Calculated properties

amorphous In-Zn oxide (In:Zn = 1:5), In atom (bonded to 6 O; to 5 O without the defect; 3.92 Å from the defect) at interstitial H (charge -1; as H on metal; nearest metals Zn at 1.6 Å, Zn at 1.7 Å, Zn at 2.4 Å, Zn at 2.5 Å and In at 3.1 Å)
functional: r2SCAN meta-GGA
remark: such values missed their lab check, which had only other elements; a learned potential made the glass; usually not the lowest form at this charge
C_Q (e²qQ/h) of ¹¹⁵In: -119 MHz
electric field gradient asymmetry parameter: 0.58

(2×1)-reconstructed Si(100) carrying one F on every dimer atom, etch step (*Si)2(*SiF)SiF + HF(g) → (*Si)2SiF2 + *SiHF (HF breaking the Si-Si dimer bond), 1.18 nm^2 surface supercell
functional: rev-vdW-DF2//r2SCAN+rVV10
remark: r2SCAN+rVV10 missed its lab check on barriers
activation barrier relative to the adsorbed state: 1.45 eV